Calculated properties

Ga2AlAs3 (space group C2221); PBE; hole mass (harmonic mean over directions) 0.109 m_e; energy relative to the I-4m2 order 0.571 meV/atom